When the etch step (*O)3Si(OH) + HF(g) + HF(g) → (*O)3SiF + HF(g) + H2O(g) (HF replacing OH, with a second HF as the proton's relay) on amorphous SiO₂ surface with 1.4 free OH/nm² (reaction site: Si, initial bonds to O: 1.62, 1.63, 1.65 and 1.66 Å, bond broken: 1.62 Å, cell area: 1.45 nm²) is calculated with r2SCAN+rVV10 (remark: one patch of a glass that a learned potential made; one site of one small amorphous model; the surface is metastable, as it has a lower form), the final-state length of the newly formed Si–F bond is 1.58 Å. We ran r2SCAN+rVV10 on the etch step (*Ge)(*Si)SiF2 + HF(g) → (*Si)SiF3 + *GeH (HF breaking the Si-Ge back bond; once the site has reacted with 1 F2; Ge in place of one of the site's Si neighbours) on Si(100)(2×1)-F, one F atop each dimer atom (lateral cell area of 1.18 nm²) and found that its product-state length of the new Si-F bond is 1.59 Å and its product-state length of the new Ge-H bond is 1.53 Å.